r2SCAN meta-GGA run on Be₃TiN₃ (P6₃/mmc, no. 194) finished: density = 3.64 g cm⁻³, decomposition energy ΔE_d (compound minus competing phases) = 84 meV atom⁻¹, total DOS at the Fermi energy = 0.16 per eV per atom
r²SCAN+rVV10 run on Cs₂SiTe₃ (C2/m, no. 12) finished: density = 4.28 g cm⁻³, cohesive energy (E_coh) = 3.14 eV/atom
optB86b-vdW run on MoB2 (R-3m) finished: density = 6.81 g cm⁻³, decomposition energy ΔE_d (compound minus competing phases) = 99 meV atom⁻¹, total DOS at the Fermi energy = 0.14 per eV per atom [measured: MoB2 (phase not stated): density = 7.8 g/cm³]
r²SCAN+rVV10 run on Cu₂ZnGeTe₄ (Pc, no. 7) finished: density = 6.02 g cm⁻³, decomposition energy ΔE_d (compound minus competing phases) = 19 meV atom⁻¹, cohesive energy (E_coh) = 3.20 eV/atom [measured: Cu2ZnGeTe4 (stannite, I-42m): density = 6.067 g/cm³ (300 K, X-ray)]
r²SCAN+U run on CuCmO₂ (P6₃/mmc, no. 194) finished: density = 8.44 g cm⁻³, decomposition energy ΔE_d (compound minus competing phases) = 31 meV atom⁻¹
r2SCAN meta-GGA run on SnMoO4 (I41/a) finished: density = 5.43 g cm⁻³, decomposition energy ΔE_d (compound minus competing phases) = 148 meV atom⁻¹, cohesive energy (E_coh) = 5.22 eV/atom
r²SCAN+rVV10 run on Cs₆PdTa₄F₂₈ (P1̄, no. 2) finished: density = 4.96 g cm⁻³, decomposition energy ΔE_d (compound minus competing phases) = 31 meV atom⁻¹, cohesive energy (E_coh) = 5.07 eV/atom
r²SCAN+rVV10 run on Mg3Sb2 (I-42d) finished: density = 3.60 g cm⁻³, decomposition energy ΔE_d (compound minus competing phases) = 6 meV atom⁻¹, cohesive energy (E_coh) = 2.69 eV/atom [measured: Mg3Sb2 (hexagonal, P-3m1): density = 3.99 g/cm³ (298 K)]
r2SCAN meta-GGA run on Y3CO (C2) finished: density = 5.20 g cm⁻³, cohesive energy (E_coh) = 6.11 eV/atom, total DOS at the Fermi energy = 0.408 per eV per atom
r2SCAN meta-GGA run on CaAgWReO₈ (P2/c, no. 13) finished: density = 6.68 g cm⁻³, decomposition energy ΔE_d (compound minus competing phases) = 8 meV atom⁻¹, cohesive energy (E_coh) = 5.74 eV/atom
DFT-LDA run on MgPdI₄ (P1̄, no. 2) finished: density = 5.62 g cm⁻³, decomposition energy ΔE_d (compound minus competing phases) = 56 meV atom⁻¹
r²SCAN+U run on CrNbO₄ (Pbcn, no. 60) finished: density = 5.46 g cm⁻³, decomposition energy ΔE_d (compound minus competing phases) = -15 meV atom⁻¹
r2SCAN meta-GGA run on Zn2GeSiAs4 (I-4) finished: density = 5.01 g cm⁻³, decomposition energy ΔE_d (compound minus competing phases) = 0 meV atom⁻¹, cohesive energy (E_coh) = 3.13 eV/atom
r²SCAN+rVV10 run on Cs2AgNbTe4 (Fddd) finished: density = 5.05 g cm⁻³, decomposition energy ΔE_d (compound minus competing phases) = -17 meV atom⁻¹, cohesive energy (E_coh) = 3.51 eV/atom
r2SCAN meta-GGA run on Ti₃N₅ (P4/nmm, no. 129) finished: density = 4.07 g cm⁻³, decomposition energy ΔE_d (compound minus competing phases) = 103 meV atom⁻¹, cohesive energy (E_coh) = 6.14 eV/atom, total DOS at the Fermi energy = 0.35 per eV per atom
r²SCAN+rVV10 run on CaHgO₂ (C2/m, no. 12) finished: density = 6.96 g cm⁻³, decomposition energy ΔE_d (compound minus competing phases) = -91 meV atom⁻¹, cohesive energy (E_coh) = 4.12 eV/atom
r2SCAN meta-GGA run on AcCd₂Al₂ (I4/mmm, no. 139) finished: density = 6.93 g cm⁻³, decomposition energy ΔE_d (compound minus competing phases) = -29 meV atom⁻¹, cohesive energy (E_coh) = 2.95 eV/atom, total DOS at the Fermi energy = 0.28 per eV per atom
r2SCAN meta-GGA run on CsMgAl₂F₉ (C2/c, no. 15) finished: density = 3.86 g cm⁻³, cohesive energy (E_coh) = 5.14 eV/atom
r2SCAN meta-GGA run on Li₂CoMnV₂(BO₃)₄ (P2, no. 3) finished: density = 3.85 g cm⁻³, decomposition energy ΔE_d (compound minus competing phases) = 50 meV atom⁻¹, cohesive energy (E_coh) = 6.00 eV/atom
r2SCAN meta-GGA run on AcCu₂Al₃ (P6/mmm, no. 191) finished: density = 6.50 g cm⁻³, decomposition energy ΔE_d (compound minus competing phases) = -9 meV atom⁻¹, cohesive energy (E_coh) = 4.10 eV/atom, total DOS at the Fermi energy = 0.31 per eV per atom
r2SCAN meta-GGA run on CaTm₅MgS₈ (Cmc2₁, no. 36) finished: density = 6.16 g cm⁻³, decomposition energy ΔE_d (compound minus competing phases) = 42 meV atom⁻¹, total DOS at the Fermi energy = 0.24 per eV per atom
r2SCAN meta-GGA run on La2AgSn3 (P3m1) finished: density = 7.13 g cm⁻³, decomposition energy ΔE_d (compound minus competing phases) = 89 meV atom⁻¹, cohesive energy (E_coh) = 4.07 eV/atom, total DOS at the Fermi energy = 0.59 per eV per atom
r2SCAN meta-GGA run on Co2PtAl3 (P-3m1) finished: density = 8.65 g cm⁻³, decomposition energy ΔE_d (compound minus competing phases) = 10 meV atom⁻¹, cohesive energy (E_coh) = 5.04 eV/atom, total DOS at the Fermi energy = 0.22 per eV per atom
r²SCAN+rVV10 run on La2BiO2 (I4/mmm) finished: density = 7.39 g cm⁻³, decomposition energy ΔE_d (compound minus competing phases) = -104 meV atom⁻¹, cohesive energy (E_coh) = 6.30 eV/atom, total DOS at the Fermi energy = 0.15 per eV per atom